Calculated properties

isolated slab with 4 metal-atom layers built from bulk ferroelectric Pca21 Hf0.5Zr0.5O2 in the (011) orientation, polar axis c, Hf and Zr in alternate planes, bare by HSE06 on r²SCAN+rVV10 geometries (remark: not checked against measurements; it may have no barrier to the lower form; only metastable; the k-mesh can miss a band edge) -> electron affinity (EA) based on the bulk conduction band edge, on the face with positive polarisation charge 1.24 eV, depth of the bulk conduction band minimum below the vacuum level of the negative polar face 1.78 eV